DFT results

With DFT (r2SCAN), we obtain for tetragonal FeNiSi2Ti [No. 119] a volumetric mass density of 5.693 g/cm^3, an average distance from each atom to its closest neighbor of 2.336 Å, a lattice parameter a of 3.637 Å, a unit-cell parameter c of 9.637 Å and a mean Ti-site bond distance (CN = 16) of 2.916 Å.
With hybrid DFT (HSE06), we obtain for Cu2CdGeS3Se [Cm] a volumetric mass density of 4.844 g/cm^3, an average distance from each atom to its closest neighbor of 2.316 Å, a lattice parameter a of 7.913 Å, a lattice parameter b of 7.884 Å, a unit-cell parameter c of 6.629 Å and a conventional unit cell angle β of 126.1 °.
Calculations on cubic CuHfInPd [No. 216] ((110) plane strained biaxially by +3%) with DFT (r2SCAN) yield a volumetric mass density of 11.07 g/cm^3, an average distance from each atom to its closest neighbor of 2.759 Å, a shortest bond length from In to its first coordination sphere of 2.742 Å, a longest In–neighbour distance in the first coordination sphere of 2.911 Å and a lattice strain perpendicular to the (110) planes of -2.732 %.
With DFT (r2SCAN), we obtain for rhombohedral Ga3InSb5V [No. 160] a volumetric mass density of 5.380 g/cm^3, an average distance from each atom to its closest neighbor of 2.681 Å, a lattice parameter a of 4.398 Å, a unit-cell parameter c of 54.37 Å and a mean V-site bond distance (CN = 4) of 2.694 Å.
With DFT (r2SCAN), we obtain for tetragonal Ir2Rh [No. 139] a volumetric mass density of 19.20 g/cm^3, an average distance from each atom to its closest neighbor of 2.691 Å, a lattice parameter a of 2.707 Å, a unit-cell parameter c of 11.50 Å and a mean Ir-site bond distance (CN = 12) of 2.704 Å.
With DFT (r2SCAN), we obtain for orthorhombic AgCd2GaS2Se2 [No. 42] a volumetric mass density of 5.171 g/cm^3, an average distance from each atom to its closest neighbor of 2.424 Å, a lattice parameter a of 8.395 Å, a lattice parameter b of 8.437 Å, a unit-cell parameter c of 11.32 Å and an average distance from S to its 4 nearest neighbors of 2.495 Å.
Calculations on tetragonal CsILi2Te [No. 107] with DFT (PBEsol) yield a volumetric mass density of 4.113 g/cm^3, an average distance from each atom to its closest neighbor of 2.968 Å, a lattice parameter a of 4.623 Å, a unit-cell parameter c of 15.16 Å and a mean I-site bond distance (CN = 4) of 2.884 Å.
Calculations on NaCl2 [C2/m] with DFT (PBEsol) yield a volumetric mass density of 2.098 g/cm^3, an average distance from each atom to its closest neighbor of 2.549 Å, a lattice parameter a of 19.29 Å, a lattice parameter b of 3.882 Å, a unit-cell parameter c of 3.992 Å and a conventional unit cell angle β of 96.03 °.
Calculations on hexagonal GaNiW [No. 189] with DFT (r2SCAN) yield a volumetric mass density of 12.95 g/cm^3, an average distance from each atom to its closest neighbor of 2.425 Å, a lattice parameter a of 6.176 Å, a unit-cell parameter c of 3.637 Å and a mean W-site bond distance (CN = 11) of 2.725 Å.
Calculations on monoclinic LiMg3O4Rb [No. 8] with hybrid DFT (HSE06) yield a volumetric mass density of 3.337 g/cm^3, an average distance from each atom to its closest neighbor of 2.059 Å, a lattice parameter a of 11.42 Å, a lattice parameter b of 3.439 Å, a unit-cell parameter c of 8.033 Å and a conventional unit cell angle β of 133.6 °.
With DFT (r2SCAN), we obtain for cubic GaGeRu2 [No. 225] a volumetric mass density of 10.61 g/cm^3, an average distance from each atom to its closest neighbor of 2.597 Å, a lattice parameter a of 5.997 Å and a mean Ru-site bond distance (CN = 8) of 2.597 Å.
With DFT (r2SCAN), we obtain for monoclinic BaCdLi2Sb2 [No. 12] a volumetric mass density of 5.356 g/cm^3, an average distance from each atom to its closest neighbor of 2.968 Å, a lattice parameter a of 8.203 Å, a lattice parameter b of 4.753 Å, a unit-cell parameter c of 8.066 Å and a conventional unit cell angle β of 90.23 °.
With DFT (r2SCAN), we obtain for tetragonal ordered ZnSe0.5S0.5 [No. 115] (SL with (m, n) = (1, 1)) a volumetric mass density of 4.756 g/cm^3, an average distance from each atom to its closest neighbor of 2.373 Å, a lattice parameter a of 3.909 Å, a unit-cell parameter c of 5.526 Å, an average distance from S to its 4 nearest neighbors of 2.353 Å and an average distance from Se to its 4 nearest neighbors of 2.435 Å.
As measured, O3TiZn (R3c) has a = 5.095, c = 13.718 Å (LiNbO3 type). As measured, O3TiZn (R-3) has a density of 5.12 g/cm³ (298 K). Calculations on LiNbO3-type O3TiZn [No. 161] with DFT (r2SCAN) yield a volumetric mass density of 5.221 g/cm^3, an average distance from each atom to its closest neighbor of 1.889 Å, a lattice parameter a of 5.083 Å, a unit-cell parameter c of 13.75 Å and a minimum pair distance r_min around Zn sites of 2.011 Å.
Calculations on BaPtSe [P63/mmc] with DFT (r2SCAN) yield a volumetric mass density of 8.838 g/cm^3, an average distance from each atom to its closest neighbor of 2.860 Å, a lattice parameter a of 4.477 Å, a unit-cell parameter c of 8.907 Å and a mean Se-site bond distance (CN = 3) of 2.585 Å.
Calculations on Na2Pd3 [Immm] with DFT (PBEsol) yield a volumetric mass density of 6.043 g/cm^3, an average distance from each atom to its closest neighbor of 2.693 Å, a lattice parameter a of 4.429 Å, a lattice parameter b of 5.120 Å, a unit-cell parameter c of 8.852 Å and a mean Na-site bond distance (CN = 15) of 3.266 Å.
With DFT (r2SCAN), we obtain for rhombohedral ordered Hg0.5Zn0.5O [No. 160] a volumetric mass density of 8.691 g/cm^3, an average distance from each atom to its closest neighbor of 2.027 Å, a lattice parameter a of 3.327 Å, a unit-cell parameter c of 35.62 Å and a mean O-site bond distance (CN = 4) of 2.120 Å.
With DFT (PBEsol), we obtain for trigonal Ge2S2TeZn [No. 156] a volumetric mass density of 5.253 g/cm^3, an average distance from each atom to its closest neighbor of 2.549 Å, a lattice parameter a of 3.841 Å, a unit-cell parameter c of 9.956 Å and a mean Zn-site bond distance (CN = 3) of 2.349 Å.
Calculations on Ca2InCuP2 [P-6m2] with DFT (r2SCAN) yield a volumetric mass density of 4.106 g/cm^3, an average distance from each atom to its closest neighbor of 2.658 Å, a lattice parameter a of 4.227 Å, a unit-cell parameter c of 8.375 Å and a mean In-site bond distance (CN = 3) of 2.441 Å.
Calculations on Li4HgN2 [R-3m] with DFT (r2SCAN) yield a volumetric mass density of 5.545 g/cm^3, an average distance from each atom to its closest neighbor of 2.040 Å, a lattice parameter a of 3.594 Å, a unit-cell parameter c of 20.58 Å and a mean Hg-site bond distance (CN = 2) of 2.092 Å.
Calculations on monoclinic ordered InCl0.4Br0.6 [No. 12] with DFT (r2SCAN) yield a volumetric mass density of 4.241 g/cm^3, an average distance from each atom to its closest neighbor of 3.214 Å, a lattice parameter a of 15.43 Å, a lattice parameter b of 4.648 Å, a unit-cell parameter c of 11.03 Å and a conventional unit cell angle β of 118.9 °.
Calculations on hexagonal CoPt5 [No. 189] with DFT (PBEsol) yield a volumetric mass density of 19.70 g/cm^3, an average distance from each atom to its closest neighbor of 2.709 Å, a lattice parameter a of 4.724 Å, a unit-cell parameter c of 4.509 Å and a mean Pt-site bond distance (CN = 12) of 2.740 Å.
Measurements on unstrained CdS (hexagonal, P63mc) find a density of 4.826 g/cm³ (single crystal, 298 K). Calculations on rock-salt CdS [No. 225] ((110) plane strained biaxially by -1%) with hybrid DFT (HSE06) yield a volumetric mass density of 5.985 g/cm^3, an average distance from each atom to its closest neighbor of 2.699 Å, a shortest bond length from S to its first coordination sphere of 2.699 Å, a longest S–neighbour distance in the first coordination sphere of 2.725 Å and a lattice strain perpendicular to the (110) planes of 0.883 %.
Calculations on tetragonal CrTi4 [No. 87] with DFT (r2SCAN) yield a volumetric mass density of 5.057 g/cm^3, an average distance from each atom to its closest neighbor of 2.566 Å, a lattice parameter a of 7.188 Å, a unit-cell parameter c of 3.094 Å and a mean Ti-site bond distance (CN = 14) of 2.957 Å.